{"formula": "Ga3Ge", "sg": "I4/mmm, tetragonal", "xc": "r²SCAN", "CIELAB lightness": 95, "a* coordinate in CIELAB color space": -1, "b* (CIELAB color)": -1, "C*ab": 1}
{"formula": "MoMnRh2", "sg": "I4/mmm", "xc": "r²SCAN", "CIELAB lightness": 83, "a* coordinate in CIELAB color space": 1, "b* (CIELAB color)": -1, "C*ab": 1}
{"formula": "Pd7Cu2Au3", "sg": "Fmmm", "xc": "r²SCAN", "CIELAB lightness": 83, "a* coordinate in CIELAB color space": 1, "b* (CIELAB color)": 6, "C*ab": 6}
{"formula": "In2CuSbO6", "sg": "R3, rhombohedral", "xc": "r²SCAN", "CIELAB lightness": 40, "a* coordinate in CIELAB color space": 0.00, "b* (CIELAB color)": -2, "C*ab": 2}